[hybrid DFT (HSE06)] Si on C's site near the interface of SiO2 on the polar faces of 4H-SiC (model 3), 5.8 Å into the 4H-SiC from interface 2, the C face, (000-1), of 4H-SiC against SiO2, at a site bonded to 4 Si (remark: one site in one model; this method missed its lab check): ε_vert(+1 → 0) − E_VBM of 4H-SiC = 0.70 eV, relaxation energy after the vertical transition from charge +1 to 0 = 0.37 eV, ε_vert(0 → +1) − E_VBM of 4H-SiC = 0.03 eV, relaxation energy after the vertical transition from charge 0 to +1 = 0.29 eV, mass-weighted distortion ΔQ (+1/0) = 1.0 amu^½ Å